We ran r2SCAN+rVV10 on GdCu₂I₅ (space group C2/c, no. 15) and found that its ΔHf is -0.87 eV atom⁻¹.
When Cs₂MgSiS₄ (space group C2, no. 5) is calculated with DFT (PBE), the ΔHf is -1.24 eV atom⁻¹.
We ran HSEsol on K2AgRhCl6 (space group P21/c) and found that its average volume per atom is 23.6 Å3/atom.
When TiTa₂AsN (space group Cmcm, no. 63) is calculated with DFT (PBE), the crystal density is 11.69 g cm⁻³, the formation energy with respect to competing phases is 80 meV per atom, the cohesive energy per atom is 6.81 eV atom⁻¹ and the DOS at the Fermi level is 0.40 per eV per atom.
When LaIr₂Ge₂ (space group P4/nmm, no. 129) is calculated with DFT (r2SCAN), the crystal density is 11.87 g cm⁻³, the formation energy with respect to competing phases is -66 meV per atom, the cohesive energy per atom is 6.06 eV atom⁻¹ and the DOS at the Fermi level is 0.52 per eV per atom.
We ran optB88-vdW on ordered Sr₀.₅Ca₀.₅Br₂ (space group P2/c, no. 13) and found that its ΔHf is -2.18 eV atom⁻¹.
When AgCa₂InSe₄ (space group Cmmm, no. 65) is calculated with r2SCAN+rVV10, the ΔHf is -1.37 eV atom⁻¹.
When Ca₂Eu₂Bi₂O (space group I4/mmm, no. 139) is calculated with r2SCAN+rVV10 (remark: the magnetic order is undecided), the maximum local moment m_max is 6.81 μB, the magnetisation μ0M is 0.85 T, the spin polarization ratio at the Fermi energy (absolute value) is 99 % and the magnetic energy difference ΔE = E_other − EFM (lowest-energy other order) is 1 meV per magnetic atom.
When LaPd3B2 (space group P6/mmm) is calculated with DFT (r2SCAN), the ΔHf is -0.37 eV atom⁻¹.
We ran DFT (r2SCAN) on BaOs2O6 (space group P63/mcm) and found that its average volume per atom is 15.2 Å3/atom.
We ran r2SCAN+U on Li₅Co₂MnO₈ (space group P1̄, no. 2) and found that its crystal density is 4.30 g cm⁻³ and its formation energy with respect to competing phases is 24 meV per atom.
When Cu₂SnTe₃ (space group Imm2, no. 44) is calculated with r2SCAN+rVV10, the G-modulus is 23 GPa and the elastic modulus (E) is 61 GPa.
We ran hybrid DFT (HSE06) on Y₂NCl₃ (space group C2/c, no. 15) and found that its magnetic moment is 0.00 μB/atom.
We ran hybrid DFT (HSE06) on La₄Ag₆O₄Se₅ (space group I4/mmm, no. 139) and found that its calculated E_gap is 1.19 eV.
When LiBaBi (space group P6₃/mmc, no. 194) is calculated with r2SCAN+rVV10, the average volume per atom is 33.0 Å3/atom.
When Mn₂C (space group Pbcn, no. 60) is calculated with DFT (r2SCAN), the magnetic moment is 1.78 μB/atom.